According to PBEsol+DMFT at 600 K, paramagnetic, tetragonal Mn₂KPSe (space group I4mm, no. 107) (double counting: following, kelvin: 600) has a PM-state E_gap (DMFT) of 1.5 eV, a largest long-lived local moment along one axis in paramagnetic DMFT of 4.6 Bohr magnetons and a highest DMFT-calculated instantaneous local moment along the quantization axis of 4.62 Bohr magnetons.
According to PBEsol+DMFT at 600 K with a fixed double counting, paramagnetic, orthorhombic iron zinc boride Fe₄ZnB₄ (space group Immm, no. 71) (double counting: fixed, kelvin: 600) has a PM-state E_gap (DMFT) of 0.0 eV, a DMFT quasiparticle mass enhancement m*/m_b of 2.7, a γ_DMFT per f.u. of 101.4 mJ/(mol K²), a largest long-lived local moment along one axis in paramagnetic DMFT of 1.1 Bohr magnetons and a highest DMFT-calculated instantaneous local moment along the quantization axis of 1.96 Bohr magnetons.
According to PBEsol+DMFT at 600 K, paramagnetic, TaNb2O3 (space group P4/mmm) (double counting: following, kelvin: 600) has a PM-state E_gap (DMFT) of 0.0 eV, a DMFT quasiparticle mass enhancement m*/m_b of 1.1, a γ_DMFT per f.u. of 6.8 mJ/(mol K²), a largest long-lived local moment along one axis in paramagnetic DMFT of 0.1 Bohr magnetons and a highest DMFT-calculated instantaneous local moment along the quantization axis of 1.58 Bohr magnetons.
According to PBEsol+DMFT at 600 K, paramagnetic, rhombohedral zinc iron oxide ZnFe₆O₇ (space group R-3, no. 148) (double counting: following, kelvin: 600) has a PM-state E_gap (DMFT) of 2.0 eV, a largest long-lived local moment along one axis in paramagnetic DMFT of 3.9 Bohr magnetons and a highest DMFT-calculated instantaneous local moment along the quantization axis of 3.87 Bohr magnetons.